First-principles data

Formula	Space group	Theory	Photon energy at which the direct absorption coefficient reaches 1 μm⁻¹ [eV]	Calculated excess of the optical onset over the energy gap [eV]	Photon energy at which the direct absorption coefficient reaches 10 μm⁻¹ [eV]	α_direct at λ = 589 nm [per μm]	η_max of an ideal 0.5 μm thick solar cell (direct transitions only) [%]
calcium metasilicate (CaSiO3)	C2/c, No. 15	r2SCAN shifted to the HSE06 gap	6.96	0.37	8.17	0.00	0.0
Ta2Sr4O9	Pbcn, No. 60	r2SCAN shifted to the HSE06 gap	6.15	0.41	6.41	0.00	0.0